Calculated properties

Task: estimate the HSE result for C12H11BrN2O2 (P-1).
Answer: theoretical VBM–CBM gap 3.40 eV

Q: What does r²SCAN give for PuRhIrGe2 (I-4m2, #119)?
A: The minimum Ir–Ge interatomic distance is 2.45 Å, the minimum Rh–Ge interatomic distance is 2.45 Å and the minimum Pu–Ge interatomic distance is 3.20 Å.

Q: What does r²SCAN give for Be3AlH9 (Cc, #9)?
A: The Al 3p orbital occupancy per atom is 1.5, the occupied Al 3p band centre relative to the VBM is -2.77 eV, the H 1s orbital occupancy per atom is 1.1 and the occupied H 1s band centre relative to the VBM is -2.35 eV.

Task: estimate the r²SCAN result for CaLa3Sn2 (Ibam, #72).
Answer: electric field gradient V_zz at Ca -2.34 ×10²¹ V/m², η_Q(Ca) 0.05, Ca quadrupolar coupling constant C_Q (absolute value) 2.31 MHz, maximum calcium nuclear quadrupole resonance (NQR) frequency 0.494 MHz, electric field gradient V_zz at Sn 3.70 ×10²¹ V/m² and η_Q(Sn) 0.15

Task: estimate the r²SCAN+rVV10 result for PdGeSe4 (P2/m, #10).
Answer: modulus of rigidity (G) 21.6 GPa, elastic modulus (E) 54.1 GPa, Poisson's ratio σ 0.25, theoretical density 6.07 g/cm^3, bulk modulus B 24.4 GPa and A_U 6.0

Task: estimate the r²SCAN result for V3Mn3Si2 (R32, #155).
Answer: V 3d orbital occupancy per atom 4.0, vanadium 3d band centre (filled states only, Fermi level at zero) -2.29 eV, Mn 3d orbital occupancy per atom 6.0, manganese 3d band centre (filled states only, Fermi level at zero) -2.44 eV, Si 3p orbital occupancy per atom 3.2 and silicon 3p band centre (filled states only, Fermi level at zero) -4.28 eV

Task: estimate the r²SCAN+U result for farringtonite-type Co3(PO4)2 (P2_1/c, #14).
Answer: C46 0.1 GPa

Q: What does r²SCAN give for MoPd (Pmma, #51)?
A: The unscreened free-carrier plasma energy ħω_p is 5.45 eV, the minimum unscreened ħω_p over polarizations is 3.80 eV, the energy of the lowest plasmon mode is 10.48 eV, the solar absorptivity of the opaque material is 35 %, the fraction of daylight transmitted by a 10-nm-thick film is 13 % and the width of the hyperbolic region is 0.00 eV.